* Sr$_3$Ag$_8$In$_3$ intermetallic in C2/m, #12: hybrid DFT (HSE06) electronic DOS in a window of about ±0.4 eV centered on the Fermi energy 0.399 states/eV per atom
* Sc3ZnO in Pm-3m, neutral O vacancy, 40-atom cell: r2SCAN+rVV10 electronic DOS in a window of about ±0.4 eV centered on the Fermi energy 0.513 states/eV per atom
* CoPtNi$_3$Cu$_2$Al$_7$ in Amm2, #38: DFT (PBEsol) electronic DOS in a window of about ±0.4 eV centered on the Fermi energy 0.337 states/eV per atom, electron spin polarization in an energy window around E$_F$ -0.84 %, highest spin magnetic moment among all atomic sites 0.255 μ_B, excess enthalpy over a mechanical mixture of Amm2 Co$_2$Ni$_3$Cu$_2$Al$_7$ and Amm2 Pt$_2$Ni$_3$Cu$_2$Al$_7$ 4.974 meV/atom
* AuSn$_3$Te$_4$ (gold tin telluride) in R3m, #160: DFT (r2SCAN) electronic DOS in a window of about ±0.4 eV centered on the Fermi energy 0.361 states/eV per atom